Compound & System & Functional & Remark & Core-level Al 2p3/2 binding-energy shift (relative to the substrate's own line) [eV] \\
\hline
Al₂O₃ (amorphous, 7.2 surface OH per nm²) & surface Al atom (bonded to 5 O, and to F of the adsorbate; 3.5 Å below the adsorbate-free surface's top heavy atom) beside reacted XeF2 (split into Xe (with no bond to the surface) and 2 × F (on Al)), coverage 0.90 per nm² & HSE06 ΔSCF on r²SCAN+rVV10 geometries & its lab check passed, but had no case like this; one small patch, and a learned potential made the glass; the surface is metastable, as it has a lower form; other products may be lower & -0.06 \\